Q: What does r2SCAN give for Al₃Mn₄Si₅ (C2, #5)?
A: The total magnetic moment per atom is 0.00 μB per atom.

Q: What does r²SCAN+rVV10 give for RaHfSe3 (P63/mmc)?
A: The total magnetic moment per atom is 0.00 μB per atom.

Task: estimate the HSE06 result for N₂ThZn (Pnma, #62).
Answer: total magnetic moment per atom 0.00 μB per atom

Q: What does r2SCAN give for ScAlGe (Cmcm)?
A: The total magnetic moment per atom is 0.00 μB per atom.